Computed values

Ta2N (P-3m1), free-standing 1.24 nm thick (10-10) film, 14 atomic layers, both faces Ta-terminated and cut 0.89 Å above the next Ta layer
functional: PBEsol on rescaled r²SCAN geometries
remark: functionals differ widely on its moments
maximum atomic magnetic moment: 0.00 μ_B

tungsten disilicide (WSi2) (I4/mmm, tetragonal), freestanding 2.04-nm-diameter nanowire oriented along the [100] direction, 78 atoms per repeat, as W26Si52
functional: PBEsol on rescaled r²SCAN geometries
remark: functionals differ widely on its moments; its moments gain little, and may vanish with more k-points
maximum atomic magnetic moment: 0.00 μ_B